Formula & Space group & Method & Mean atomic volume [Å³ per atom] \\
\hline
CoPtAl & F-43m, cubic & EAM (force field) & 15 \\